Computed values

Task: estimate the r2SCAN meta-GGA result for a Nb substitutional on Mn (next to 7 Al and 5 Mn) in rhombohedral Mn5Al8 (1-in-10 replacement) (remark: doubtful).
Answer: ΔE_sub -0.08 eV

Task: estimate the SevenNet-0 (machine-learned potential) result for a Mn substitutional on Ti in TiRuPtAl (space group #99) (1-in-8 replacement).
Answer: ΔE_sub 1.14 eV